compound, space group, case, method, result
Al2Hf6Os, #189, -, r2SCAN meta-GGA, theoretical density 12.13 g/cm³; cohesive energy 6.31 eV atom⁻¹; total DOS at the Fermi energy 0.891 per eV per atom
CuPS, #62, -, r2SCAN meta-GGA, theoretical density 4.05 g/cm³; decomposition energy ΔE_d (compound minus competing phases) 3 meV atom⁻¹; cohesive energy 3.71 eV atom⁻¹
BePd3, #123, -, r2SCAN meta-GGA, theoretical density 10.47 g/cm³; decomposition energy ΔE_d (compound minus competing phases) -16 meV atom⁻¹; cohesive energy 4.41 eV atom⁻¹; total DOS at the Fermi energy 0.40 per eV per atom
Sr3TbHg3Tl, R-3m, -, "PBEsol, Reuss's bound at 300 K", Reuss lower bound on the bulk modulus at T = 300 K from GGA-PBEsol 38.5 GPa
AsLaLi3Sb, #10, "gap: G0W0, wavelength: 1064, thickness: 500", "r2SCAN with independent particles and G0W0's gap, at long wavelengths", index of refraction n(λ → ∞) at the independent-particle level 3.37; zero-frequency birefringence at the independent-particle level 0.071
RbMgScF6, F-43m, -, r2SCAN meta-GGA, theoretical density 3.38 g/cm³; decomposition energy ΔE_d (compound minus competing phases) 27 meV atom⁻¹; cohesive energy 5.16 eV atom⁻¹
K2PtSe2, #71, -, r2SCAN meta-GGA, theoretical density 5.29 g/cm³; decomposition energy ΔE_d (compound minus competing phases) -93 meV atom⁻¹; cohesive energy 3.57 eV atom⁻¹
sodium orthotantalate, #12, -, HSE06 hybrid DFT, E_f -2.34 eV atom⁻¹
MoMn2B4, Immm, -, DFT (PBE), E_f -0.46 eV atom⁻¹
LiN4NaRe2, #164, -, r2SCAN meta-GGA, E_f -0.56 eV atom⁻¹
BiCa, #123, -, r2SCAN meta-GGA, E_f -0.85 eV atom⁻¹
cadmium tetraiodomercurate, #115, -, rev-vdW-DF2, theoretical density 5.56 g/cm³; decomposition energy ΔE_d (compound minus competing phases) 7 meV atom⁻¹
zirconium silicon telluride, #129, -, rev-vdW-DF2, magnetization M 0.00 μB per atom
HgRbScSe3, #12, -, r2SCAN+rVV10, magnetization M 0.00 μB per atom
CNO5ReTi, #8, -, r2SCAN+rVV10, largest site-resolved magnetic moment 0.29 Bohr magnetons; magnetization 0.05 T; unsigned degree of spin polarisation at E_F 68 %; energy by which FM order is favored over the best competing order 8 meV per magnetic atom
C3Cs4N6O3, #6, -, r2SCAN+rVV10, magnetization M 0.00 μB per atom